DFT results

| Compound | Space group | System | Method | Remark | Result |
|---|---|---|---|---|---|
| aluminum phosphide | F-43m, no. 216 | carbon replacing aluminum at the intrinsic stacking fault on the (111) plane, in the q = +1 charge state | r2SCAN (VASP) | not checked against measurements; uncertain by about 0.005 eV from the potential step across the fault | dopant segregation energy at the site closest to the fault plane, taken from the side of the polar fault with the lower dopant energy, negative values meaning segregation is favored 0.052 eV; dopant segregation energy at the most favorable site near the fault, taken from the side of the polar fault with the lower dopant energy, negative values meaning segregation is favored -0.021 eV |
| amorphous In-Zn-O with In:Zn = 1:2 | - | O atom (bonded to 3 In and 1 Zn; 2.80 Å from the defect) at an O vacancy holding one H (charge +1; as H on metal; the missing O was bonded to 4 In; nearest metals In at 1.9 Å, In at 2.2 Å, In at 2.5 Å, Zn at 2.9 Å and In at 2.9 Å) | r2SCAN | not checked against measurements; a learned potential made the glass; without the cell's charged background, about 0.2 eV higher per unit of positive charge; with the core hole its sign may differ | initial-state O 1s core-level binding energy shift relative to the O average in the defect-free film 0.03 eV; defect-induced initial-state shift in the O 1s binding energy of the same atom 0.18 eV |
| H loss from adsorbed CH3OH to give CH2OH* and H* on Mo(110) after preadsorption of 2.3 C5H5 per nm² | - | periodic surface cell of 1.75 square nanometres | r2SCAN+rVV10//rev-vdW-DF2 | not checked against measurements | energy change of the surface reaction, each species adsorbed on its own -0.65 eV |
| gas-phase dissociative electron attachment e⁻ + HfPh(OMe)3 → HfPh(OMe)2⁻ + OCH3 | - | - | r2SCAN-D4//ωB97X-D3(BJ) | not checked against measurements | thermochemical reaction threshold ΔE(0 K) 4.82 eV |
| gaseous SiH3(iPr-amd) | - | name: (N,N'-diisopropylacetamidinato)silane | ωB97X-D3(BJ) | - | Hirshfeld charge on Si 0.31 e; min. Hirshfeld charge, single terminal H on central Si -0.10 e; highest Hirshfeld charge on a terminal H atom bonded to the central Si -0.08 e; Hirshfeld charge on the N,N'-diisopropylacetamidinato ligand -0.04 e |
| W(CH3)2 adsorbed on Si-terminated t-WSi2(112) | - | - | r2SCAN+rVV10//rev-vdW-DF2 | the same calculation in rev-vdW-DF2 missed its lab check; some starts fell apart, so it may be short-lived | E_f [reference phases: W(s), CH4(g), H2(g)] 0.96 eV |
| hydroxylated α-cristobalite SiO2(101) with 4.9 single silanols per nm² | - | reaction Mo(CO)6 → Mo(CO)5* + CO (neutral ligand's displacement), 1.63 nm² simulation cell | r2SCAN+rVV10 | - | Bader charge of the reacting O atom at the transition state -1.46 e; Bader charge of the reacting Mo atom at the transition state 1.46 e; Bader charge of the reacting C atom at the transition state 1.13 e |
| an interstitial O2 molecule in amorphous In-Ga-Zn oxide (In:Ga:Zn = 3:1:1) | - | at a site beside a void where it rests at charge 0 as a triplet O2 molecule, with O bonded to no metal, and O bonded to no metal | HSE06 (relaxed in HSE06) | a learned potential made the glass; not checked against measurements, and a related check on crystals missed; one site in one model | correlation energy U including structural relaxation -0.34 eV |
| rutile-type TiO2 | - | (110) film strained 50% of the way to the lattice of WO2, space group Imma, the ideal rutile cell's axes a ≤ b, single domain at 0 K and fixed strain | r2SCAN+rVV10 with PBEsol's Born charges and ε∞ | this method missed its lab check; undoped rutile TiO2 comes out much too soft | min. principal dielectric constant (static) 78.4; second-largest eigenvalue of the total (electronic + ionic) dielectric tensor 93.4; maximum principal static relative permittivity 145 |
| clean TiO2-terminated (001) surface of tetragonal SrTiO3 | - | etch step CF4(g) → CF2 (on 1 O) + 2 F (each on 1 Ti) (CF4 breaking its C-F bond), in-plane supercell area: 1.21 nm2 | HSE06-D3(BJ)//r2SCAN+rVV10 | not checked against measurements | E(TS) − E(adsorbed state) 2.36 eV; ETS − E_separated reactants 2.09 eV; reverse reaction barrier 4.12 eV; overall barrier (largest rise from any state to a later one) 2.36 eV |
| amorphous mixed oxide of indium, gallium and zinc in the atomic proportions 10:1:1 | - | O atom (bonded to 3 In and 1 Ga; 2.97 Å from the defect) at an O vacancy (charge 0; the missing O was bonded to 4 In; nearest metals In at 1.7 Å, In at 2.3 Å, In at 2.6 Å, In at 2.7 Å and Ga at 3.4 Å) | r2SCAN | such values missed their lab check; a learned potential made the glass; it may ionize in a larger cell | C_Q (e²qQ/h) of ¹⁷O 1.23 MHz; asymmetry parameter η of the electric field gradient tensor 0.40 |
| A-type lanthanum oxide | - | O-site N neighboring a La monovacancy, charge +1, spin 1/2, on the O site with 4 La at a mean 2.39 Å, about C1 symmetry, nucleus: La with 7 O at 2.36 to 2.67 Å, 3.93 Å from the atom with the most spin | PBEsol on HSE06 geometries | the isotropic part lacks core polarization | isotropic part of the ¹³⁹La hyperfine tensor 8.21 MHz; anisotropic ¹³⁹La hyperfine coupling constant b (A∥ = a + 2b) 2.06 MHz |